Calculated properties

| Compound | Symmetry | Case | Functional | Remark | Result | expt. |
|---|---|---|---|---|---|---|
| NbY6O12 | R-3 | - | optB88-vdW | - | density of states within about 0.4 eV of the Fermi energy 0.606 states/eV per atom | - |
| LaPdGa2Si | Imm2 | - | PBEsol | - | bulk modulus B 106 GPa | - |
| Sr3STe2 | P-3m1 | - | PBEsol | - | computed electronic band gap 1.5 eV | - |
| MoZnN2 | P63/mmc | under biaxial strain of -0.75% in the (10-10) plane | HSE06 | - | minimum optical phonon frequency ω_min at the Γ point (imaginary modes negative) 80.29 1/cm | - |
| Zn3Cd2S3Se2 | R3m | - | PBEsol | - | Debye temperature from elastic constants 257.9 K | - |
| AgZnZrHf | P4mm | lattice parameters set to HfZrAuAg values | PBEsol | - | electron-phonon resistivity at 300 K 25 μΩ cm | - |
| IrHf | P4/mmm | - | optB88-vdW | - | heat of formation -0.9 eV/atom | IrHf (phase not stated): formation enthalpy -196.1 kJ/mol (crystal structure not reported) |
| Na4H2O2BrCl | Pm | [010] axis strained uniaxially by -1% | r2SCAN | - | strain energy per atom 0.314 meV atom⁻¹; uniaxial stress σ (positive in tension) -0.633 GPa | - |
| Sn2BaO3 | C2/c | - | r2SCAN | - | volume per atom 21 Å³ per atom | - |
| PtAuBi3 | P21/m | on the lattice of NiAuBi3 | PBEsol | without LO-TO splitting | maximum zone-center phonon frequency (no LO-TO splitting) 157 1/cm | - |
| L21 AlRu2Nb | - | under biaxial strain of +0.5% in the (001) plane | PET-OMat-S (machine-learned potential) | - | minimum optical phonon frequency ω_min at the Γ point (imaginary modes negative) 193.6 1/cm | - |
| RhPd3 | I4/mmm | on the lattice of RhCu3 | r²SCAN+rVV10 | - | density of states within about 0.2 eV of the Fermi energy 1.497 states/eV per atom; mean magnitude of the group velocity on the Fermi surface 3.276 10⁵ m/s | - |
| CuPd2Zn | Fm-3m | - | HISS+SOC | - | computed electronic band gap 0.0 eV | - |
| InSiS3 | P-31m | -0.5% biaxial strain in the (0001) plane | LDA | - | strain energy per atom 0.520 meV atom⁻¹; average in-plane stress (tensile positive) -0.809 GPa | - |
| NaClF2 | R-3m | - | SevenNet-l3i5 (machine-learned potential) | - | volume per atom 18 Å³ per atom | - |
| Sc2YN | R-3m | - | MS-PBEl | - | density of states within about 0.2 eV of the Fermi energy 1.169 states/eV per atom; mean magnitude of the group velocity on the Fermi surface 1.892 10⁵ m/s | - |